Ga2O3 (amorphous), nearest metal to an H on metal at interstitial H (charge -1); HSE06 ΔSCF on r2SCAN geometries (remark: not checked against measurements; a learned potential made the glass; some sites aren't minima in HSE06; some sites include a lasting rearrangement of the glass; most sites probably have a lower form); scatter (1σ) of the core-level Ga 2p binding-energy shift (over 16 sites where that is Ga): 0.28 eV
amorphous InGaZnO4 of low density (4.75 g/cm³), metal atom (of those within 4 Å) whose 1s level changes most at an O vacancy (charge +2); LAK ΔSCF on r2SCAN geometries (remark: not checked against measurements; a learned potential made the glass; some sites include a lasting rearrangement of the glass); scatter (1σ) of the core-level Ga 2p binding-energy shift (over 8 sites where that is Ga): 0.50 eV; scatter (1σ) of the core-level Zn 2p binding-energy shift (over 10 sites where that is Zn): 0.52 eV
a-InGaZnO (In:Ga:Zn = 2:2:1), metal with a share of the trapped electrons at interstitial H (charge -1; with two electrons trapped on metals); r2SCAN ΔSCF (remark: not checked against measurements; a learned potential made the glass; some sites may ionize in a larger cell; some sites aren't minima in HSE06; some sites include a lasting rearrangement of the glass; most sites are probably less stable than at charge +1); scatter (1σ) of the core-level Ga 2p binding-energy shift (over 10 sites where that is Ga): 0.11 eV; scatter (1σ) of the core-level In 3d binding-energy shift (over 39 sites where that is In): 0.23 eV; scatter (1σ) of the core-level Zn 2p binding-energy shift (over 6 sites where that is Zn): 0.07 eV
a-InGaZnO (In:Ga:Zn = 2:3:1), metal atom (of those within 4 Å) whose 1s level changes most at interstitial H (charge +1); LAK ΔSCF on r2SCAN geometries (remark: not checked against measurements; a learned potential made the glass); scatter (1σ) of the core-level Ga 2p binding-energy shift (over 5 sites where that is Ga): 0.27 eV